{"formula": "CaIrCoSi2", "sg": "I-4m2", "case": "neutral Si vacancy, 25-atom cell", "xc": "DFT-r2SCAN", "density of states within about 0.4 eV of the Fermi level [states/eV per atom]": 0.487}
{"formula": "tetragonal In5S8", "sg": "I-4m2, no. 119", "xc": "DFT-HSE06", "density of states within about 0.4 eV of the Fermi level [states/eV per atom]": 0.647}